dissociation of adsorbed Co(CO)4 into adsorbed Co(CO)3 and CO on mixed Al/Co-terminated CoAl(110) precovered with 14.3 aluminum atoms per nm², lateral cell area: 0.91 nm² by RPBE//rev-vdW-DF2 (remark: the surface itself rearranges; no saddle was found on the path) → energy of the proposed path's top above the adsorbed reactant 1.38 eV, energy of the proposed path's top relative to the gas-phase reactant -0.46 eV
reaction Al(CH3CH(CH2)CH3)2* → Al(CH3CH(CH2)CH3)* + CH3CH(CH2)CH3* on Al-terminated D023-ZrAl3(110) by optB88-vdW//rev-vdW-DF2 (remark: the same calculation in rev-vdW-DF2 missed its lab check; no saddle, as the path falls straight to the products; the top lies below the separated reactants or products) → energy of the proposed path's top above the adsorbed reactant -0.08 eV
SiH2F2* dissociation to SiH2F* + F* over Si-terminated HfSi(210) (lattice constants b < c < a) by rev-vdW-DF2 (remark: this method missed its lab check; no saddle, as the path falls straight to the products) → energy of the proposed path's top above the adsorbed reactant 0.23 eV, energy of the proposed path's top relative to the gas-phase reactant -1.13 eV
reaction Cu(cyclo[CCHCHCHCH])(P(CH3)3)* → Cu(P(CH3)3)* + cyclo[CCHCHCHCH]* on Al-terminated θ-CuAl2(001) by r2SCAN+rVV10//rev-vdW-DF2 (remark: the same calculation in rev-vdW-DF2 missed its lab check; no saddle, as the path falls straight to the products; the top lies below the separated reactants or products) → energy of the proposed path's top above the adsorbed reactant -0.08 eV
elementary step Ir(CH3C(O)CHC(CH2)O)(CO)2* → Ir(CO)2* + CH3C(O)CHC(CH2)O* over the Ir(100) slab by rev-vdW-DF2 (remark: this method missed its lab check; no saddle was found on the path) → energy of the proposed path's top above the adsorbed reactant 0.50 eV
conversion of Mo(N(CH3)2)4(NH3)* to Mo(N(CH3)2)4* + NH3* on the Mo/N-terminated (001) facet of β-Mo2N by RPBE//rev-vdW-DF2 (remark: the barrier may be far too high, as the path may not begin at the reactant's lowest pose; no saddle, as the path falls straight to the products; further bonds break past the saddle) → energy of the proposed path's top above the adsorbed reactant 0.42 eV
loss of one Br atom from adsorbed MoBr4 to the surface, forming MoBr3* and Br*, on Si-terminated Mo5Si3(110) by RPBE//rev-vdW-DF2 (remark: it probably has a faster way to split; no saddle was found on the path) → energy of the proposed path's top above the adsorbed reactant 0.69 eV, energy of the proposed path's top relative to the gas-phase reactant -0.75 eV
the reaction cyclo[C(CH3)(NCH3)N(CH3)SiH]* → cyclo[C(CH3)(NCH3)N(CH3)Si]* + H* on Co(0001) by optB88-vdW//rev-vdW-DF2 (remark: the same calculation in rev-vdW-DF2 missed its lab check; no saddle was found on the path) → energy of the proposed path's top above the adsorbed reactant 0.00 eV
the reaction Al(C2H5)2F* → Al(C2H5)F* + C2H5* on Al-terminated NiAl(100) by rev-vdW-DF2 (remark: this method missed its lab check; no saddle, as the path falls straight to the products; the top lies below the separated reactants or products) → energy of the proposed path's top above the adsorbed reactant -0.03 eV, energy of the proposed path's top relative to the gas-phase reactant -2.15 eV
reaction AlH3(N(CH3)3)* → AlH3* + N(CH3)3* on Al/Ir-terminated IrAl(110) precovered with 9.8 F per nm², lateral cell area: 1.02 nm² by r2SCAN+rVV10//rev-vdW-DF2 (remark: the same calculation in rev-vdW-DF2 missed its lab check on clean surfaces' barriers; the surface itself rearranges; a bond is so stretched that an adsorbate may be little more than its pieces; the layer rearranges into a lower form than its reference; it may split as it lands; the layer has a lower arrangement that the search missed; counts from the reactant's rearranged layer; the search may have missed a lower arrangement of the layer; may include a further rebuilding of the surface; no saddle was found on the path) → energy of the proposed path's top above the adsorbed reactant 1.08 eV
the reaction CH3CCH2* → CH3CCH* + H* on Si/Ti-terminated Ti5Si3(0001) by r2SCAN+rVV10//rev-vdW-DF2 (remark: the same calculation in rev-vdW-DF2 missed its lab check; run without spin, with rev-vdW-DF2's change with spin added; the program warned about an electronic state; no saddle, as the path falls straight to the products) → energy of the proposed path's top above the adsorbed reactant 0.10 eV
Si2H6* → 2 SiH3* over Cl-covered, Si-terminated NiSi2(111) at an Cl density of 9.5 nm⁻², lateral cell area: 1.15 nm² by rev-vdW-DF2 (remark: this method missed its lab check on clean surfaces' barriers; the surface itself rearranges; the layer rearranges into a higher form than its reference, and a lower one may exist; no saddle, and the path may rise further) → energy of the proposed path's top above the adsorbed reactant 3.53 eV, energy of the proposed path's top above the separately adsorbed products 2.55 eV, energy of the proposed path's top relative to the gas-phase reactant 3.26 eV